{"compound": "orthorhombic Cu3NiO6", "space_group": "Cmmm", "method": "DFT-r2SCAN", "remark": "the magnetic order is undecided", "magnetization M [μB per atom]": 0.22}
{"compound": "2H-SiC", "space_group": "P63mc", "system": "Fe on Si's site", "method": "r2SCAN, against HSE06's band edges", "donor ionization energy [eV]": 2.33, "acceptor ionisation energy (EA − EV) [eV]": 1.32, "depth of the defect's deepest level from the nearer band edge [eV]": 1.32}
{"compound": "tetragonal Au4Ti", "space_group": "I4/m", "method": "DFT-r2SCAN", "enthalpy of formation [eV per atom]": -0.30}
{"compound": "orthorhombic BaGeO4Pb", "space_group": "P212121", "method": "DFT-r2SCAN", "enthalpy of formation [eV per atom]": -2.15}